Task: estimate the r2SCAN result for rhombohedral NaSeTeY (R3m).
Answer: mean electron mass 0.50 m_e

Task: estimate the HSE06 result for monoclinic Ag2Ga3LiO6 (C2/m).
Answer: mean electron mass 0.42 m_e

Q: What does PBEsol give for trigonal strontium hexafluoroplumbate(IV) (P312)?
A: The mean electron mass is 1.04 m_e.

Task: estimate the PBEsol result for CuInSnS4 (I-4).
Answer: mean electron mass 0.13 m_e

Q: What does PBEsol give for tetragonal CGa2O (I-42d)?
A: The mean electron mass is 0.16 m_e.

Task: estimate the PBEsol result for Cd2Sc2O5 (R3m).
Answer: mean electron mass 0.31 m_e

Task: estimate the HSE06 result for trigonal BaF6V2 (P-31m) (remark: not the ground state).
Answer: mean electron mass 0.55 m_e

Task: estimate the HSE06 result for rhombohedral AgIrS2 (R-3m) (remark: doubtful).
Answer: mean electron mass 0.25 m_e

Task: estimate the r2SCAN result for C2ZnN2S2 (P21/c).
Answer: mean electron mass 0.95 m_e

Q: What does r2SCAN give for monoclinic CdHg2MgSeTe3 (Cm)?
A: The mean electron mass is 0.06 m_e.

Task: estimate the EV93 result for hexagonal AsCaLi (P63/mmc).
Answer: mean electron mass 0.48 m_e

Task: estimate the GAM result for orthorhombic CuHfS4Sc (Imma) (remark: doubtful: the gap is so narrow that the bands may be inverted).
Answer: mean electron mass 0.20 m_e

Q: What does LDA give for KRhSSe (R3m)?
A: The mean electron mass is 0.37 m_e.

Task: estimate the PBEsol result for orthorhombic BaGa2S2Se2 (Cccm).
Answer: mean electron mass 0.42 m_e

Task: estimate the HSE06 result for rhombohedral B2Ga5InP8 (R3m).
Answer: mean electron mass 0.26 m_e

Q: What does MVS give for rhombohedral Ge7Si3 (R3m)?
A: The mean electron mass is 0.26 m_e.